{"formula": "non-crystalline In-Zn oxide of metal composition In:Zn = 1:2", "case": "In atom (bonded to 6 O at 2.12 to 2.34 Å), defect-free quenched configuration #6", "xc": "r2SCAN", "remark": "such values missed their lab check, which had only other elements; a learned potential made the glass; the sign means little, as η is near 1", "¹¹⁵In NQCC (C_Q) [MHz]": -105, "electric-field-gradient (EFG) asymmetry η": 0.95}